First-principles data

monoclinic thallium protactinium bromide (Tl2PaBr6) (P21/c); r2SCAN+rVV10; root-mean-square displacement of bromine atoms along a at 298 K: 0.202 Å; b-axis RMS displacement of Br at 298 K: 0.204 Å; rms thermal displacement of Br atoms parallel to c at 298 K: 0.191 Å
cubic Pd-Al compound PdAl2 (Fm-3m); r²SCAN; plasma frequency: 8.5 eV; root-mean-square Fermi velocity: 1.14 ×10⁶ m/s; electronic density of states N(EF) for both spin directions: 0.37 per eV per atom; λep: 0.42; λtr: 0.41; phonon energy at 50% of the integrated transport EPC strength λtr: 17 meV